triclinic gold indium fluoride (AuInF6) (P-1, triclinic), no spin by DFT (r2SCAN) => formation enthalpy -1.90 eV per atom
orthorhombic Pr-Cu-Al compound Pr2Cu5Al5 (Pmmm, orthorhombic) by r2SCAN, from the Fermi surface => mean plasma energy ħω_p 3.79 eV
orthorhombic zinc molybdenum nitride (Zn3MoN4) (Pmn21, orthorhombic) by DFT (r2SCAN) => computed Eg^dir 2.73 eV
rhombohedral Rb6SBr4 (R-3c, rhombohedral) by r2SCAN+rVV10 => formation enthalpy -1.71 eV per atom
monoclinic copper mercury zinc oxide (CuHg8Zn7O16) (C2/m, monoclinic) by r2SCANh (remark: the magnetic order is undecided) => net magnetic moment μ 0.00 Bohr magnetons per atom
ZrGe2O6 (P-31m) by r2SCAN+rVV10 => net magnetic moment μ 0.00 Bohr magnetons per atom
tetragonal Zr-Mo-Al compound ZrMo2Al4 (I4/mmm, tetragonal) by RPA on RPBE's orbitals, for r2SCAN's lowest face => surface formation energy calculated within the random-phase approximation (RPA) 1.98 J m⁻²
triclinic Sr6CaHf(BO4)(BO3)5 (P1, triclinic), no spin by DFT (r2SCAN) => computed band gap Eg 5.03 eV
hexagonal barium copper antimonide (BaCuSb) (P63/mmc, hexagonal) by DFT (r2SCAN) => cell volume per atom 29.2 Å³ per atom
monoclinic Pb-Bi compound Pb5Bi4 (C2/m, monoclinic) by HSE06 with spin-orbit coupling => computed band gap Eg 0.00 eV
monoclinic C6H8N4 (P21/c, monoclinic) by DFT (r2SCAN) => cell volume per atom 9.7 Å³ per atom
hexagonal ordered W0.875Mo0.125Se2 (P-6m2, hexagonal) by r2SCAN+rVV10 => hydrogenic donor binding energy 72.4 meV, hydrogenic donor radius 8.7 angstrom, static relative permittivity εr screening a point charge 11.4
tetragonal Be16SnSi15As32 (I-4, tetragonal) by r2SCANh => computed band gap Eg 1.77 eV
rhombohedral yttrium scandium indium sulfide (YSc24In7S48) (R3, rhombohedral) by r2SCANh => computed band gap including spin-orbit coupling 2.36 eV, volumetric mass density 3.39 g/cm^3, decomposition energy ΔEd (compound minus competing phases) 46 meV per atom
monoclinic barium copper telluride (BaCuTe2) (P21/c, monoclinic) by DFT (r2SCAN) => cell volume per atom 30.4 Å³ per atom
monoclinic holmium copper silicide (Ho3Cu7Si4) (C2/m, monoclinic), (100) slab by DFT (r2SCAN) => γ_surf 1.57 J m⁻²
cubic yttrium cobalt telluride (Y12Co6Te) (Im-3, cubic) by DFT (r2SCAN) => bulk modulus K 52 GPa
tetragonal magnesium indium telluride (MgIn2Te4) (I-4, tetragonal) by r2SCAN+rVV10 => decomposition energy ΔEd (compound minus competing phases) -11 meV per atom
IrB (P-6m2), (20-21) surface by DFT (r2SCAN) => γ_surf 2.06 J m⁻²
monoclinic Ag2In2TeS3 (C2, monoclinic) by r2SCAN+rVV10 => volumetric mass density 5.29 g/cm^3, decomposition energy ΔEd (compound minus competing phases) 43 meV per atom, energy of cohesion 3.40 eV per atom
rhombohedral titanium aluminum carbide (Ti5Al2C3) (R-3m, rhombohedral), (0001) slab by DFT (r2SCAN) (remark: on the Al side of (0001), next to Al) => H2O dissociated-state energy with the fragments next to each other (r2SCAN meta-GGA) -1.40 eV
Hg2CdTe2Se (Cmc21), interstitial H by a hydrogen-like model (on r2SCAN+rVV10's band mass) (remark: a hydrogen-like estimate) => distance of the deepest charge transition level from the closer band edge 0.00 eV, donor ionization energy 0.00 eV
TaBO4 (I41/amd) by r2SCAN+rVV10 => net magnetic moment μ 0.00 Bohr magnetons per atom
rhombohedral rubidium uranium iodide (RbUI6) (R-3, rhombohedral) by r2SCAN+rVV10 => formation enthalpy -1.14 eV per atom
rhombohedral LuO2H (R-3m, rhombohedral) by an estimate of Ce³⁺'s light (r2SCAN+U ΔSCF and a learned potential's force constants) => estimated Stokes shift of the Ce³⁺ emission 0.27 eV, estimated PL linewidth of each Ce(III) doublet component at T = 300 K 253 meV
BaTi6O13 (P-1), Al on Ti's site by the study of a defect in DD-RSH-CAM (with r2SCAN's lattice and size correction) => DD-RSH-CAM donor ionization energy 3.33 eV, DD-RSH-CAM acceptor ionisation energy of the defect, measured from the valence band edge 2.09 eV, deepest defect level from the nearest band edge (DD-RSH-CAM) 2.09 eV
tetragonal Ta-Be compound Ta2Be (I4/mcm, tetragonal) by r2SCAN+rVV10 => degree of elongation of the equilibrium particle shape 1.03, flatness of the minimum-surface-energy crystal shape 1, largest {hkl} Wulff area fraction 46 %, weighted surface energy of the Wulff shape 3.24 J m⁻², E_form (5 nm NP) 0.184 eV per atom, ECS sphericity 0.97
cubic tantalum gallium nitride (Ta3Ga2N) (P4132, cubic), (221) slab by DFT-PBEsol => γ_surf 2.10 J m⁻²
cubic magnesium chromium sulfide (MgCr2S4) (Fd-3m, cubic), (110) slab by DFT (r2SCAN) => γ_surf 1.04 J m⁻²
orthorhombic tantalum nickel phosphide (TaNiP) (Pnma, orthorhombic) by DFT (r2SCAN) => formation enthalpy -0.80 eV per atom
orthorhombic barium germanide (BaGe) (Cmcm, orthorhombic) by r2SCAN+rVV10 => G 20 GPa, elastic modulus (E) 50 GPa
LaTa2N4 (Cmcm), neutral N vacancy by DFT (r2SCAN) => net magnetic moment of the vacancy supercell relative to the pristine supercell 0.00 Bohr magnetons